r²SCAN run on In4B2N4AsP (space group Cm) finished: mass density = 6.112 g/cm³, nearest-neighbor distance averaged over all atoms = 1.857 angstrom, a-axis lattice constant = 6.242 angstrom, lattice parameter b = 9.710 angstrom, lattice constant c = 6.240 angstrom, angle β between the conventional lattice vectors a and c = 112.5 degrees
PET-OMat-S+D3(BJ) (machine-learned potential) run on As4S2TeSeCl4 (space group Cm) (remark: doubtful: it relaxed to a cell whose proportions differ from the given one's by over 8%) finished: K_0 = 26 GPa
r²SCAN+D3(BJ) run on CdI2-type zirconium(IV) telluride, applied [11-20]–[1-100] shear of +1.2% finished: DOS within ~0.2 eV of E_F = 0.227 states/eV per atom, average Fermi velocity = 3.934 10⁵ m/s, total energy per atom referenced to zero strain = 0.437 meV per atom, shear stress σ_s = 0.380 GPa
r²SCAN run on Mg2GaAl3O8 (space group R3m), +1.2% biaxial strain in the (10-10) plane finished: conduction-band effective mass = 0.36 m_e
MACE-MPA-0 (machine-learned potential) run on TaZrSr2O6 (space group Fm-3m) finished: lowest zone-center optical phonon frequency (negative if imaginary) = -138.9 cm^-1
PBEsol run on body-centered cubic yttrium, under an applied pressure of 2 GPa finished: calculated energy gap = 0.0 eV; vs expt.: Y (α, P63/mmc) at ambient pressure: band gap = 0 eV (a metal, no gap)
PET-OMat-S+D3(BJ) (machine-learned potential) run on CoAuCl3 (space group Cmc21) finished: lowest zone-center optical phonon frequency (negative if imaginary) = -105.4 cm^-1
r²SCAN run on Ga5CoU (space group P4/mmm), +3% [001] uniaxial strain (remark: without LO-TO splitting) finished: highest Γ-point phonon frequency = 258 cm^-1
r²SCAN run on CuRu2Hf (space group P4/mmm) finished: volume = 15 Å³ per atom
OFR2 run on Al2CoSr (space group P21/m) finished: DOS within ~0.4 eV of E_F = 0.722 states/eV per atom
r²SCAN run on Cu2Pt5Nb (space group I4/mmm) finished: calculated energy gap = 0.0 eV
PBE0 run on Be3HgS4 (space group P-43m) finished: volume = 17 Å³ per atom